RPA, on RPBE's structures gives the (10-10) surface of Ni6BP2 in P-62m (sites: 1) a RPA adsorption energy of H2O of -0.48 eV.

RPA, on RPBE's structures predicts that the CoIr (0001) surface in P-3m1 (sites: 1) has a RPA adsorption energy of H2O of -0.16 eV, a RPA adsorption energy of NH3 of -0.55 eV and an E_ads(H2O) − E_ads(NH3) (RPA) of 0.39 eV.

RPA, on RPBE's structures predicts that the (001) surface of NdOCl in P4/nmm (sites: 1) has a RPA adsorption energy of H2O of -0.76 eV.

the study of adsorption in the RPA (on RPBE's orbitals and r²SCAN's structures) predicts that the LiTcO4 (0 1 1) surface in Cmcm (sites: 1) has a RPA adsorption energy of H2O of -0.65 eV.